According to HSE06 hybrid DFT, CoCu4Al5 (010) [C2/m, No. 12] (4.0 Å slab) (remark: doubtful) has a work function of 4.52 eV.
According to r2SCAN meta-GGA, Cs2UO4 (100) [I4/mmm, No. 139] (6.6 Å slab) has an ionization potential of 3.18 eV.
According to DFT (PBEsol), YScAu2Ge2 [P3m1] has a bulk modulus of 109 GPa.
At the r²SCAN+rVV10 level, a neutral Cu vacancy in TiCo4Cu [F-43m] (24-atom cell, from the pure elements) (remark: doubtful) shows a formation energy of 2.00 eV.
At the HSEsol level, ordered Mg0.4Zn0.6S0.2Se0.8 (010) [Cm, No. 8] (8.1 Å slab) shows a calculated smallest direct gap of 3.278 eV.
According to r²SCAN+rVV10, Li substituting for Ta in TaMoN [P4/nmm] (1 in 8) has a density of states within about 0.4 eV of the Fermi level of 0.309 states/eV per atom.
According to PET-OMAD-S (machine-learned potential), CaAuAl [P-62m, No. 189] has a bulk modulus of 70 GPa.
According to r2SCAN meta-GGA, Y2Au (001) [Pnma, No. 62] (13.3 Å slab) has a mean distance to the nearest neighbour of 2.871 Å, a distance between the film's outermost nuclei of 11.94 Å and a shortest distance between two atoms of 2.796 Å.